Simulation summary

When KMnSe₂ (#2) is calculated with HSE06 hybrid DFT, the calculated minimum vertical gap between the valence and conduction bands is 1.10 eV.
We ran HSE06 hybrid DFT on CsRbCo2Br8 (P-1) and found that its calculated minimum vertical gap between the valence and conduction bands is 2.22 eV.
We ran HSE06 hybrid DFT on K₃Mn₂InCl₉ (#164) and found that its calculated minimum vertical gap between the valence and conduction bands is 0.79 eV.
We ran HSE06 hybrid DFT on Pd₃As₂S₈ (#164) and found that its calculated minimum vertical gap between the valence and conduction bands is 2.14 eV and its calculated band gap with SOC is 2.00 eV.
We ran r2SCAN meta-GGA on northupite (Na₃Mg(CO₃)₂Cl) and found that its calculated minimum vertical gap between the valence and conduction bands is 4.89 eV.
When NaScP₂S₆ (#43) is calculated with HSE06 hybrid DFT, the calculated minimum vertical gap between the valence and conduction bands is 3.81 eV and the calculated band gap with SOC is 3.76 eV.
We ran HSE06 hybrid DFT on K3Na8Fe(NO3)2(SO4)6·6H2O (R-3) and found that its calculated minimum vertical gap between the valence and conduction bands is 3.77 eV.
When C₃₀H₂₂ (#2) is calculated with HSE06 hybrid DFT, the calculated minimum vertical gap between the valence and conduction bands is 4.07 eV and the calculated band gap with SOC is 3.95 eV.
When KNa₂BiBr₆ (#146) is calculated with HSE06 hybrid DFT, the calculated minimum vertical gap between the valence and conduction bands is 4.58 eV, the calculated band gap with SOC is 3.32 eV and the calculated direct gap Eg,dir with spin-orbit coupling included is 3.32 eV.
We ran r2SCAN+U on Na₂AgMnF₈ (#65) and found that its calculated minimum vertical gap between the valence and conduction bands is 1.32 eV.
We ran HSE06 hybrid DFT on Rb₂TcF₇ (#59) and found that its calculated minimum vertical gap between the valence and conduction bands is 3.93 eV.
We ran HSE06 hybrid DFT on K₆OSe₂ (#164) and found that its calculated minimum vertical gap between the valence and conduction bands is 2.82 eV and its calculated band gap with SOC is 2.79 eV.